Simulation summary

Within DFT-PBE, CrTlCl₃ (Cmcm) is found to have a ρ_calc of 4.36 g/cm^3, a decomposition energy (negative if stable) of 41 meV atom⁻¹ and a cohesion energy of 3.10 eV/atom.
RuMg₂H₆ (Fm-3m) was studied in DFT-PBE, where its total magnetic moment per atom equals 0.00 μ_B/atom.
Within DFT (r2SCAN), Fe₂Sr₇O₁₁ (I4/mmm) (remark: the magnetic order is undecided) is found to have a total magnetic moment per atom of 0.39 μ_B/atom.
Os₂EuB₂ (Fddd) was studied in DFT (r2SCAN), where its total magnetic moment per atom equals 1.24 μ_B/atom.
YO₂H (Cmc2₁) was studied in r2SCAN+rVV10, where its ρ_calc equals 3.95 g/cm^3, its decomposition energy (negative if stable) equals 59 meV atom⁻¹ and its cohesion energy equals 5.95 eV/atom.
KRu2Ge2 (I4/mmm) was studied in DFT (r2SCAN), where its shear modulus μ equals 41 GPa and its Young modulus equals 84 GPa.
Cs2Mg2I5Br (I4/mmm) was studied in rev-vdW-DF2, where its computed Eg^dir equals 1.28 eV.
Mn2O3 (R-3) was studied in hybrid DFT (HSE06), where its electronic band gap at the HSE06 level equals 2.33 eV. In the lab, Mn2O3 (ζ, perovskite, P-1) shows a band gap of 0.45 eV (direct).
Within r2SCAN+rVV10, AcSe (P6₃/mmc) is found to have a ρ_calc of 7.99 g/cm^3, a cohesion energy of 5.42 eV/atom and an electronic DOS g(EF) of 0.076 per eV per atom.
OsCo₁₁Ce (Imm2) was studied in DFT-PBE, where its ρ_calc equals 9.96 g/cm^3, its decomposition energy (negative if stable) equals 49 meV atom⁻¹, its cohesion energy equals 5.24 eV/atom and its electronic DOS g(EF) equals 1.45 per eV per atom.
ScCs₃Cl₆ (Fm-3m) was studied in DFT (r2SCAN), where its r2SCAN high-frequency relative permittivity equals 2.57.
Within hybrid DFT (HSE06), MgNiO(OH)F (P3m1) is found to have a computed band gap of 4.22 eV.